## CaCu5-type NdPt5
r²SCAN results
ratio of absorption cross-section to particle volume for a small sphere suspended in water at wavelengths of 400 to 700 nm: 14 μm²/μm³
ratio of absorption cross-section to particle volume for a small sphere suspended in water at wavelengths of 700 to 1350 nm: 4.0 μm²/μm³

## Hf4BiAsP2 in P-6m2
r²SCAN results
ratio of absorption cross-section to particle volume for a small sphere suspended in water at wavelengths of 400 to 700 nm: 14 μm²/μm³
ratio of absorption cross-section to particle volume for a small sphere suspended in water at wavelengths of 700 to 1350 nm: 5.2 μm²/μm³

## Hf4VFe5 in P4/mmm
r²SCAN results
ratio of absorption cross-section to particle volume for a small sphere suspended in water at wavelengths of 400 to 700 nm: 12 μm²/μm³
ratio of absorption cross-section to particle volume for a small sphere suspended in water at wavelengths of 700 to 1350 nm: 5.4 μm²/μm³

## HfRh2Al5 in I4/mmm
r²SCAN results
ratio of absorption cross-section to particle volume for a small sphere suspended in water at wavelengths of 400 to 700 nm: 13 μm²/μm³
ratio of absorption cross-section to particle volume for a small sphere suspended in water at wavelengths of 700 to 1350 nm: 4.7 μm²/μm³

## Zr in Fm-3m
r²SCAN results
ratio of absorption cross-section to particle volume for a small sphere suspended in water at wavelengths of 400 to 700 nm: 15 μm²/μm³
ratio of absorption cross-section to particle volume for a small sphere suspended in water at wavelengths of 700 to 1350 nm: 4.8 μm²/μm³

## Sc3RuGe3 in C2/m
r²SCAN results
ratio of absorption cross-section to particle volume for a small sphere suspended in water at wavelengths of 400 to 700 nm: 13 μm²/μm³
ratio of absorption cross-section to particle volume for a small sphere suspended in water at wavelengths of 700 to 1350 nm: 7.1 μm²/μm³

## MgPd5P2 in Immm
r²SCAN results
ratio of absorption cross-section to particle volume for a small sphere suspended in water at wavelengths of 400 to 700 nm: 24 μm²/μm³
ratio of absorption cross-section to particle volume for a small sphere suspended in water at wavelengths of 700 to 1350 nm: 6.6 μm²/μm³

## ZrNbRh6 in P63/mmc
r²SCAN results
ratio of absorption cross-section to particle volume for a small sphere suspended in water at wavelengths of 400 to 700 nm: 7.8 μm²/μm³
ratio of absorption cross-section to particle volume for a small sphere suspended in water at wavelengths of 700 to 1350 nm: 4.2 μm²/μm³